Formula; System; Theory; Remark; Result
H-terminated Si(001)-(2×1) under +1.5% in-plane strain; reaction H* + H* → H2(g) (recombinative desorption) with one atom from each of two neighbouring top atoms that aren't dimerised (SiH-H and SiH-H), 2.44 nm² cell; ωB97M-V//r²SCAN+rVV10; "r2SCAN+rVV10 missed its lab check on barriers; a lower path may exist"; "E_a 3.13 eV; reverse activation energy from the adsorbed products 2.79 eV"
amorphous SiO₂ with 4.1 OH per 100 Å² of surface; "reaction C5H13O2Si* + H2O → C5H14O3Si + H* at a full inhibitor layer of trimethoxy(propyl)silane (bound by Si(nPr)(OMe)3 + H* → SiC5H13O2* + CH4O; 2.8 per nm²), 1.45 nm² cell"; HSE06-D3(BJ)//r²SCAN+rVV10; "r2SCAN+rVV10 missed its lab check on layers' densities and losses; one patch of a glass that a learned potential made; the slab has a lower form"; "transition-state energy relative to the adsorbed state 1.45 eV; E_TS − E(separated reactants) 1.08 eV; ΔE, separated reactants → adsorbed products 0.31 eV; reaction energy between isolated reactants and isolated products 1.08 eV; reaction energy for desorption of the gaseous product 0.77 eV"